First-principles data

LAK on r2SCAN geometries run on a-InGaZnO4 (low density, 4.75 g/cc), Ga atom (bonded to 4 O; 3.70 Å from the defect) at an O vacancy (charge 0; the missing O was bonded to 2 In, 1 Ga and 1 Zn; nearest metals Ga at 2.0 Å, Zn at 2.5 Å, In at 2.6 Å, In at 2.9 Å and Zn at 3.3 Å) (remark: such values missed their lab check; a learned potential made the glass) finished: C_Q(⁷¹Ga) = 20.3 MHz